Simulation summary

According to r2SCAN meta-GGA, monoclinic NaRu(PO4)2 [C2/m] has a magnetic moment of 0.00 μB/atom.
According to r2SCAN meta-GGA, monoclinic SrRuOF4 [C2/c] has a volume of 15.7 Å³/atom.
According to r2SCAN meta-GGA, monoclinic CuRuO3 [C2] has a magnetic moment of 0.00 μB/atom.
At the r2SCAN+rVV10 level, RbBeSb [C2/m] shows a shear modulus of 12 GPa and a Young's modulus of 31 GPa.